gas-phase dissociative electron attachment e⁻ + Nb(SiMe3)F4 → NbF4⁻ + SiMe3; r2SCAN-D4//ωB97X-D3(BJ) (remark: not checked against measurements); Eth (thermochemical, 0 K): 0.68 eV